formula, space group, system, method, remark, substitution energy [eV]
Sc4AgZn2In, R-3m, "Mg substituting for Zn, 1 in 8", TM, doubtful: it includes the strain energy of another functional's geometry, 0.51